DFT results

Within PET-OMat-S (machine-learned potential), tetragonal CMoNNb (space group P4/mmm) is found to have an atomic volume of 11 Å³ per atom. titanium dioxide-II (+3% (010) biaxial strain, out-of-plane dimension fixed) was studied in DFT (PBE), where its mean nearest-neighbour distance equals 1.906 Å, its smallest first-neighbour distance of oxygen equals 1.906 Å and its longest O–neighbour distance in the first coordination sphere equals 2.169 Å. Within r2SCAN+D3(BJ), CuPt-ordered GaInSb2 (space group R3m) is found to have a calculated band gap E_g of 0.0 eV. As measured, Ga0.5In0.5Sb (alloy, F-43m) has a band gap of 0.43 eV. Within PBE+D3(BJ), orthorhombic AlB₅P₆ (space group Amm2) is found to have an atomic volume of 16 Å³ per atom. Within PBEsol+D3(BJ), hexagonal BiFTe (space group P6₃mc) is found to have a frequency of the lowest Γ-point optical mode (negative values denote imaginary frequencies) of 11.37 cm^-1. Within DFT-LDA, orthorhombic ordered HgS₀.₅Se₀.₅ (space group Amm2) is found to have a N(E) within ~0.2 eV of E_F of 0.382 states/eV per atom and an average electron speed at the Fermi level of 5.815 10⁵ m/s. Within r2SCAN+D3(BJ), monoclinic Al₂Ga₂O₈Sn (space group C2/m) (+1% biaxial strain parallel to (100)) is found to have a calculated band gap E_g of 3.6 eV. Within HSE06 hybrid DFT, tetragonal magnesium titanate (space group I4/mcm) is found to have a calculated E_g^dir of 3.762 eV. In the lab, MgTiO3 (geikielite, R-3) shows a band gap of 3.7 eV.